First-principles data

tetragonal Ca4Bi2O (I4/mmm) | r2SCAN0 | calculated largest gap near EF 2.313 eV | calculated energy gap between occupied and unoccupied states 2.313 eV
tetragonal Ti4PdAu (P4/mmm) | HISS | calculated electronic band gap 0.00 eV
Nb2MoGa2 (P4/mbm), (100) surface, 13.5 Å film | optB88-vdW (remark: doubtful: it includes the strain energy of another functional's geometry) | surface formation energy 2.33 J/m²
tau-MnAl (P4/mmm), Zr substituting for Al, 1 in 16 | PBEsol | substitution energy 0.61 eV
monoclinic Hf4NbMoC4N2 (C2) | r2SCAN+SOC | density of states N(E) averaged over approximately EF ± 0.4 eV 0.328 states/eV per atom
RhPt2 (I41/amd), (001) surface, 5.8 Å film | r2SCAN+rVV10 | work function Φ 5.53 eV
trigonal Mg2Al2S3Te2 (P-3m1), freestanding sheet, 1 layer | HSE06+D3 | electron affinity (EA) 2.55 eV
monoclinic Ti2BiSb (P21) | r2SCAN | volume 20.6 A^3/atom
BaSnBi2, (001) film, about 9 Å thick (on the ordered crystal's own axes) | PBEsol | work function Φ 3.88 eV
tetragonal Au5Ag4Zn4 (I4/m), (110) surface plane, 21.3 Å film | SG4 | calculated electronic band gap 0.00 eV
trigonal Cs2SnCl6 (cesium hexachlorostannate(IV)) (P-3m1), (10-10) surface plane, 18.7 Å film | vdW-DF2 | ionization potential (IP) 6.66 eV
orthorhombic NaCu3ZrTe2S2 (Cmm2) | HSE06 | harmonic average of the effective mass of holes over crystal directions 0.485 m_e | Voigt–Reuss–Hill shear modulus 14.48 GPa | Young's modulus (Voigt–Reuss–Hill average) 38.25 GPa | Poisson's ratio from the Hill-averaged bulk and shear moduli 0.321 | speed of sound (longitudinal, polycrystalline) 3.396 km s⁻¹ | polycrystalline transverse sound velocity 1.745 km s⁻¹
tetragonal LaSn2O6 (I-42m) | LDA | heat of formation -2.01 eV atom⁻¹
MgHf2Zr (P4mm), (110) surface, 10.9 Å film | SCAN+rVV10 (remark: doubtful: it includes the strain energy of another functional's geometry) | surface formation energy 1.80 J/m²
VSn2, (0001) thin film, about 7 Å thick, with Al for the outermost Sn | PBEsol (remark: doubtful) | average nearest-neighbor distance 2.745 Å | thickness d from the bottommost to the topmost atom 4.678 Å | nearest-neighbour distance from a substitution site to the rest of the slab 2.767 Å
tetragonal YPt5As (P4/mmm), tin on the arsenic site, 1 in 4 | optPBE-vdW | density of states N(E) averaged over approximately EF ± 0.4 eV 0.260 states/eV per atom
monoclinic HfZrSe3Te (C2/m), freestanding sheet, 2 layers | rVV10 (remark: doubtful: the cells may differ in a second way, such as a distortion that only some of them made, so their differences needn't come from the stated change) | electron affinity (EA) 5.17 eV
TiTaWAl, (110) thin film, about 12 Å thick | SOGGA | work function Φ 4.84 eV
orthorhombic Hf2ZrIrN (Cmcm), (110) surface plane, 6.2 Å film | HSE06 (remark: doubtful) | density of states N(E) averaged over approximately EF ± 0.2 eV 0.294 states/eV per atom
tetragonal CsNaHgTe2 (I-4m2) | PBEsol (remark: without LO-TO splitting) | highest phonon wavenumber at q = 0 (without LO–TO splitting) 198 cm^-1
hexagonal WRh3 (P63/mmc), (10-10) surface plane, 14.1 Å film | PBEsol | surface formation energy 2.82 J/m²
MgTi5N6 (C2/m) | HSE06 | density of states N(E) averaged over approximately EF ± 0.4 eV 0.243 states/eV per atom
Mo3SnS4Se4 (P3m1), As substituting for S (site 2 of 4), 1 in 12 | rVV10 | substitution energy 1.57 eV
rhombohedral KNbO3 (R3m) | PBEsol | a-axis lattice constant 5.658 Å | c-axis length 6.949 Å